Calculated properties

We ran transition-state theory on ωB97M-V//r2SCAN+rVV10 on the reaction O-H* + InMe3 → O-InMe2* + CH4 (InMe3 = trimethylindium) at a full inhibitor layer of (dimethylamino)trimethylsilane (bound by SiMe3(NMe2) + H* → SiC3H9* + C2H7N; 2.5 per nm²) on a-HfO2 (6.7 OH/nm²) (supercell area 1.19 nm², p_gas = 10 Pa) (remark: not checked against measurements; one patch of a glass that a learned potential made; with estimated vibrations) and found that its log10 of the net turnover frequency in s⁻¹ at 150 °C, neglecting competing reactions is -1.7, its log10 of the net turnover frequency in s⁻¹ at 250 °C, neglecting competing reactions is -2.1 and its log10 of the net turnover frequency in s⁻¹ at 350 °C, neglecting competing reactions is -2.3.